CdS (cadmium sulphide) (P63/mmc) (+2% uniaxial strain along [11-20], other dimensions held) was studied in DFT-LDA, where its theoretical minimum direct energy gap equals 0.410 eV. In experiments on unstrained CdS (P63mc), the band gap is 2.4 eV (295 K).
Within GW (G0W0 from PBE), NaSbF6 (sodium hexafluoroantimonate(V)) (Fm-3m) is found to have a theoretical minimum direct energy gap of 9.955 eV.
Within HSE, a nanosheet of GaTe (gallium(II) telluride) (+0.75% biaxial strain in its plane) is found to have a theoretical minimum direct energy gap of 2.575 eV.
2H-SnS2 (P-3m1) (-0.8% biaxial strain in the (0001) plane) was studied in GW (G0W0 from PBE), where its theoretical minimum direct energy gap equals 2.765 eV. In the lab, unstrained SnS2 (CdI2 type (C6), P-3m1) shows a smallest direct gap of 2.88 eV (direct transition, optical absorption).